Simulation summary

## Pd2Y3 [R-3], scandium substitutional on yttrium (Sc_Y) (10-fold site), 1 in 18
SG4 results
remark: doubtful: it includes the strain energy of another functional's geometry
substitution energy: 0.05 eV

## Ba2N3P [P-1], strontium substitutional on barium (Sr_Ba) (11-fold site), 1 in 12
r2SCAN+rVV10 results
substitution energy: -0.19 eV

## BPd2 [Pnnm], aluminum substitutional on boron (Al_B), 1 in 8
hybrid DFT (HSE06) results
substitution energy: -0.20 eV

## Bi2Pt3Se2 [I213], phosphorus substitutional on selenium (P_Se), 1 in 8
TM results
remark: doubtful: it includes the strain energy of another functional's geometry
substitution energy: 0.41 eV